According to PBEsol on HSE06 geometries, C on Si's site (charge 0; 6.4 Å into the 4H-SiC from the interface at the C face (000-1) of 4H-SiC; nearest its centre are C at 0.0 Å, C at 1.7 Å and C at 1.7 Å) in a stack of SiO2/4H-SiC (polar faces) (remark: atoms' shifts narrowly missed their lab check; one small model of the interface) has a defect-induced C 1s BE shift without final-state effects (mean of 4 atoms 1.7 Å from the defect center) of 0.75 eV, a defect-induced Si 2p BE shift without final-state effects (mean of 10 atoms 3.0 Å from the defect center, lower signed value of the 2 site types there) of 0.02 eV and an initial-state contribution to the defect-induced Si 2p binding-energy shift ΔEB, averaged over 2 atoms 3.0 Å from the defect center (algebraically higher of 2 distinct shifts at that distance) of 0.06 eV.